First-principles data

BN [F-43m], slip by 1/2[1-10] on (110)
functional: r2SCAN
remark: not checked against measurements
unstable SFE with out-of-plane relaxation only: 8306 mJ/m²
normalised shear displacement at the peak of the γ-line, out-of-plane relaxation only: 0.5
theoretical shear strength from the maximum slope of the γ-surface slip path, with relaxation only perpendicular to the slip plane: 115.64 GPa

SiC [P63mc, hexagonal], 1/3[2-1-10](0001) slip, 4H polytype, slip between the widely spaced planes (shuffle set), 2% biaxial tensile in-plane strain
functional: LDA on r²SCAN geometries
remark: not checked against measurements
unstable SFE with out-of-plane relaxation only: 4043 mJ/m²

InP [F-43m, cubic], 1/6[11-2](111) slip, glide set, 2% biaxial compressive strain in the slip plane
functional: PBEsol on r²SCAN geometries
remark: not checked against measurements
unstable SFE with out-of-plane relaxation only: 1177 mJ/m²
generalized stacking fault energy (GSFE) at the end of the slip path, relaxed only normal to the fault plane: 17.8 mJ/m²